{"formula": "InAu2Sb", "sg": "R-3m", "case": "(11-20) surface, 6.3 Å film", "xc": "PBEsol", "remark": "doubtful: the cell's symmetry or starting geometry may have kept it from a lower structure", "density of states within about 0.2 eV of the Fermi energy [states/eV per atom]": 0.597}
{"formula": "SrRu2GeP", "sg": "No. 107", "case": "neutral oxygen interstitial (O(i)), 25-atom cell, from the pure elements", "xc": "LDA", "remark": "doubtful: it includes the strain energy of another functional's geometry", "E_form [eV]": -3.33}
{"formula": "Mo3ReS4Se4", "sg": "No. 44", "case": "neutral rhenium self-interstitial (Re(i)), 24-atom cell, from the pure elements", "xc": "MACE-MPA-0 (machine-learned potential)", "remark": "doubtful: it includes the strain energy of another functional's geometry", "E_form [eV]": 4.10}
{"formula": "PdAu8", "sg": "No. 139", "xc": "PET-MAD-S 1.6 (machine-learned potential)", "atomic volume [Å3/atom]": 17.5}
{"formula": "SnGeSeTe", "sg": "P3m1", "case": "neutral Te vacancy (site 1 of 3), 48-atom cell, from the pure elements", "xc": "r2SCAN", "E_form [eV]": 2.19}
{"formula": "IrNi2Sb6", "sg": "No. 162", "xc": "PBEsol", "density of states within about 0.4 eV of the Fermi energy [states/eV per atom]": 0.331}
{"formula": "NbMo2SSe5", "sg": "No. 8", "xc": "HSE06+D3(BJ)", "density of states within about 0.4 eV of the Fermi energy [states/eV per atom]": 0.240}
{"formula": "Hf2Ta2NbC5", "sg": "I4/mmm", "case": "(110) surface, 9.0 Å film", "xc": "HISS", "electron work function [eV]": 3.35}
{"formula": "sodalite-type tetracalcium trialuminate", "case": "antimony replacing calcium (SbCa), 1 in 8", "xc": "r2SCAN+D3(BJ)-ATM", "total spin magnetic moment of the cell [μ_B]": 1, "largest atomic spin magnetic moment [μ_B]": 0.238}
{"formula": "Y3ZnGa2", "sg": "No. 123", "case": "(110) face, 9.9 Å film", "xc": "HSE06", "remark": "doubtful: it includes the strain energy of another functional's geometry", "surface energy [J m⁻²]": 1.12}
{"formula": "AuCoS2", "sg": "P2/c", "xc": "MACE-MPA-0 (machine-learned potential)", "Hill shear modulus [GPa]": 32.51, "isotropic Young's modulus in the Voigt–Reuss–Hill (VRH) scheme [GPa]": 87.63, "polycrystalline Poisson's ratio ν (Hill average)": 0.348, "longitudinal sound speed in the polycrystalline material [km s⁻¹]": 4.206, "polycrystalline transverse sound velocity [km s⁻¹]": 2.032, "Debye temperature from elastic constants [K]": 265.1}
{"formula": "WCo8", "sg": "No. 139", "xc": "r2SCAN-L", "magnetic moment per atom [μB per atom]": 1.13}
{"formula": "ScMnRh2", "sg": "P4/mmm", "case": "Ti substituting for Sc, 1 in 8", "xc": "MACE-MPA-0 (machine-learned potential)", "ΔE_sub [eV]": 0.22}
{"formula": "Co2AgAl4", "sg": "No. 166", "case": "(11-20) face, 5.6 Å film", "xc": "r2SCAN", "remark": "doubtful", "electron work function [eV]": 4.21}
{"formula": "Mg15Y", "sg": "P-6m2", "xc": "MS-PBEl", "density of states within about 0.4 eV of the Fermi energy [states/eV per atom]": 0.466}
{"formula": "Ti4Ta2MoWAl16", "sg": "No. 6", "xc": "GAM", "heat of formation [eV per atom]": -0.29}